First-principles data

- Cs2TeI6 [Fm-3m, no. 225], point defect V_I^{0}, 36 atoms per supercell: vdW-DF total magnetic moment per cell 1 Bohr magnetons, maximum spin magnetic moment on a single atom 0.452 Bohr magnetons
- MgCd3STe3 [R3m], neutral Cd vacancy (next to 1 S and 3 Te), 32-atom cell: DFT (PBEsol) (remark: doubtful) total magnetic moment per cell 0.233 Bohr magnetons, maximum spin magnetic moment on a single atom 0.045 Bohr magnetons
- Cu3Nb2O8 [P-1, no. 2], point defect In_Cu (site 1 of 2), 1 out of 6: vdW-DF-C09 (remark: not the ground state) total magnetic moment per cell 0.000 Bohr magnetons, maximum spin magnetic moment on a single atom 0.002 Bohr magnetons
- SrVZnF6 [P312, no. 149], point defect Vac_F^{0}, 27 atoms per supercell: DFT (PBEsol) total magnetic moment per cell 8 Bohr magnetons, maximum spin magnetic moment on a single atom 2.072 Bohr magnetons
- orthorhombic MgSiN2 [Pna21, no. 33], point defect Ir_Si, 1 out of 8: DFT (PBEsol) total magnetic moment per cell 1 Bohr magnetons, maximum spin magnetic moment on a single atom 0.350 Bohr magnetons
- NaBS2 [R-3c, no. 167], point defect Pb_Na, doped with 8.33% lead: DFT (PBEsol) total magnetic moment per cell 1 Bohr magnetons, maximum spin magnetic moment on a single atom 0.074 Bohr magnetons
- IrRh3 [I4/mmm, no. 139], point defect Mn_Rh (site 1 of 2), 1 out of 24: DFT (PBEsol) (remark: doubtful) total magnetic moment per cell 3.123 Bohr magnetons
- delta-GaSe [P63mc], Pb substituting for Ga (site 2 of 4), 1 in 24: SCAN+rVV10 (remark: doubtful) total magnetic moment per cell 0.195 Bohr magnetons, maximum spin magnetic moment on a single atom 0.028 Bohr magnetons
- Na2NiFeF7 [Imma, no. 74], point defect Ga_Ni, 1 out of 4: DFT (r2SCAN) (remark: not the ground state) total magnetic moment per cell 25 Bohr magnetons, maximum spin magnetic moment on a single atom 4.048 Bohr magnetons
- NbCo4Ni [F-43m, no. 216], point defect Nb_Ni^{0}, 24 atoms per supercell: DFT (r2SCAN) (remark: doubtful) total magnetic moment per cell 25.68 Bohr magnetons
- MnC2N2S2 [P-1, no. 2], point defect V_S^{0}, 28 atoms per supercell: r2SCAN+rVV10 total magnetic moment per cell 0.000 Bohr magnetons, maximum spin magnetic moment on a single atom 4.434 Bohr magnetons
- MgCd2Hg2Te5 [Cm, no. 8], substitutional vanadium on the cadmium site (site 2 of 2), 1 out of 6: DFT (PBEsol) (remark: doubtful: the moment doesn't fit the electron count, so bands are partly filled on this k-mesh) total magnetic moment per cell 2.75 Bohr magnetons, maximum spin magnetic moment on a single atom 2.318 Bohr magnetons
- scheelite CaWO4, point defect Sc_W, 1 out of 8: DFT (r2SCAN) total magnetic moment per cell 3 Bohr magnetons, maximum spin magnetic moment on a single atom 0.613 Bohr magnetons
- tetragonal SrTiO3 [I4/mcm, no. 140], point defect Bi_Sr, 1 out of 8: DD-RSH-CAM (remark: doubtful) total magnetic moment per cell 0.500 Bohr magnetons, maximum spin magnetic moment on a single atom 0.068 Bohr magnetons
- LaCoH6 [R-3m], Zr substituting for La, 1 in 4: hybrid DFT (HSE06) (remark: doubtful) total magnetic moment per cell 0.250 Bohr magnetons, maximum spin magnetic moment on a single atom 0.108 Bohr magnetons
- GaAl2As3 [Pm, no. 6], point defect Al_As^{0} (site 6 of 6), 24 atoms per supercell: DFT (r2SCAN) (remark: doubtful) total magnetic moment per cell 0.144 Bohr magnetons, maximum spin magnetic moment on a single atom 0.013 Bohr magnetons